Compound, Case, Method, Remark, Stress along the loading direction at 20.25% strain [GPa], Stress along the loading direction at 21% strain [GPa]
substitutional Mn at the Σ5(210)[001] symmetric tilt grain boundary in fcc Cu, "0 K tensile test normal to the GB at fixed cross section, one Mn solute per 0.14 nm² of GB, bicrystal model with 30 sites, 3.6 Å smallest width and 12 Å GB spacing, elongation relative to the clean bicrystal, tension positive", r²SCAN, not fully relaxed, 12.5, 12.0